Calculated properties

Within r²SCAN+U, the (311) surface of NiO2 (space group Fd-3m) (no spin) is found to have an E<sub>surf</sub> of 1.82 J/m².
Within r2SCAN meta-GGA, the (010) facet of Sn<sub>5</sub>TiO<sub>12</sub> (space group Pc, #7) is found to have an E<sub>surf</sub> of 1.11 J/m².
The (101) facet of Li<sub>2</sub>SiSb (space group P4/mmm, #123) was studied in r2SCAN meta-GGA, where its E<sub>surf</sub> equals 0.45 J/m².
Within r2SCAN meta-GGA, the (100) facet of TiGe<sub>2</sub>O<sub>6</sub> (space group Pnnm, #58) is found to have an E<sub>surf</sub> of 1.03 J/m².
Within r²SCAN+rVV10, the (10-13) surface of Bi4GeSe7 (space group P-3m1) is found to have an E<sub>surf</sub> of 0.45 J/m².
Within r²SCAN+rVV10, the (110) facet of HgAg<sub>2</sub>GeTe<sub>4</sub> (space group I-4, #82) is found to have an E<sub>surf</sub> of 0.43 J/m².
The (100) facet of In<sub>3</sub>BrCl<sub>3</sub> (space group Pm-3m, #221) was studied in r²SCAN+rVV10 (remark: perhaps lowered by a distortion), where its E<sub>surf</sub> equals 0.05 J/m².
The (011) facet of InTi<sub>3</sub>O (space group Cmcm, #63) was studied in r2SCAN meta-GGA, where its E<sub>surf</sub> equals 1.78 J/m².
The (10-17) surface of MgCdInAsSe2 (space group R3m) was studied in r2SCAN meta-GGA (remark: may be polar), where its E<sub>surf</sub> equals 0.55 J/m².
The (111) surface of RuAlB (space group Cmcm) was studied in r2SCAN meta-GGA, where its E<sub>surf</sub> equals 0.72 J/m².
Within r²SCAN+rVV10, the (10-12) surface of Sb2PTe3I3 (space group P31m) is found to have an E<sub>surf</sub> of 0.29 J/m².
The (11-20) facet of ordered Ga<sub>0.25</sub>Al<sub>0.75</sub>As (space group P6<sub>3</sub>mc, #186) was studied in r2SCAN meta-GGA, where its E<sub>surf</sub> equals 0.73 J/m².
The (11-26) surface of GaGeCN (space group R3m) was studied in r2SCAN meta-GGA (remark: may be polar), where its E<sub>surf</sub> equals 2.52 J/m².
The (100) facet of CuCON<sub>2</sub>BF<sub>4</sub> (space group Cm, #8) was studied in r²SCAN+U+rVV10, where its E<sub>surf</sub> equals 0.05 J/m².
The (201) surface of Mo2TcGe (space group P42/mmc) was studied in GGA-PBEsol, where its E<sub>surf</sub> equals 2.54 J/m².
The (13-1) surface of Si5C2N4 (space group Cm) was studied in r2SCAN meta-GGA (remark: may be polar), where its E<sub>surf</sub> equals 3.17 J/m².